SiH2(ads) on Ir(100)
functional: RPBE//rev-vdW-DF2
remark: the same calculation in rev-vdW-DF2 missed its lab check
ΔEf [SiH4(g)/H2(g) reference]: -1.44 eV

SiCl3 adsorbed on Si-terminated Mo3Si(110) precovered with 8.9 O per nm², 1.35 nm² cell
functional: optB88-vdW//rev-vdW-DF2
remark: the same calculation in rev-vdW-DF2 missed its lab check on clean surfaces; the layer has a lower arrangement that the search missed
E_f [HCl(g)/SiH4(g)/H2(g) reference]: -3.02 eV